At the DFT (PBEsol) level, a neutral Cr-on-Al antisite in MnCrAlO4 (Imma) (28-atom cell) shows a net spin moment of the cell of 5 μB and a largest spin moment on one atom of 3.935 μB. According to HSE12s, the neutral scandium vacancy in Mg2Sc3MnS8 (R-3m) (28-atom cell) has a net spin moment of the cell of 5 μB and a largest spin moment on one atom of 3.947 μB. According to DFT (PBEsol), a neutral Sr vacancy in SrS2 (C2/c) (24-atom cell) (remark: doubtful) has a net spin moment of the cell of 0.455 μB and a largest spin moment on one atom of 0.032 μB. According to DFT (r2SCAN), Sb substituting for S (site 2 of 6) in Sc2S3 (P-1) (1 in 24) has a net spin moment of the cell of 1 μB and a largest spin moment on one atom of 0.376 μB.